Computed values

Compound	Space group	Case	Theory	Remark	Surface energy [J/m²]
TaNb2Mo3(010) surface	Amm2, no. 38	6.4-Å-thick slab	HSEsol	doubtful: it includes the strain energy of another functional's geometry	3.59
TiW3	R-3m	(0001) surface, 3.7 Å film	DFT-PBEsol	-	3.30
AlBP2	Pmn21	(100) surface, 12.1 Å film	DFT-r2SCAN	-	0.56
Fe4Co3(10-11) surface	R-3m, no. 166	10.1-Å-thick slab	r²SCAN+rVV10	doubtful: it includes the strain energy of another functional's geometry	3.28
MoPt3	Pmmm	(110) surface, 6.8 Å film	EAM (force field)	-	2.07
Mg3Pd3Ga2	Cmcm	(110) surface, 7.7 Å film	optB88-vdW	doubtful: it includes the strain energy of another functional's geometry	1.17
LiAuS2(100) surface	C2/m, no. 12	10.1-Å-thick slab	DFT-r2SCAN	-	0.23
K2Pd3Te4(001) surface	Fmmm, no. 69	13.5-Å-thick slab	DFT-PBEsol	-	0.09
SrY4In5(110) surface	P4/mmm, no. 123	8.0-Å-thick slab	WC	doubtful: it includes the strain energy of another functional's geometry	0.97
FeF2	C2/m	(110) surface, 9.2 Å film	DFT-r2SCAN	not the ground state; doubtful: it includes the strain energy of another functional's geometry	0.36
Ca4PdIn(100) surface	C2/c, no. 15	8.5-Å-thick slab	DFT-r2SCAN	-	0.61
CaMgYZn(110) surface	P4mm, no. 99	12.6-Å-thick slab	DFT-r2SCAN	-	0.86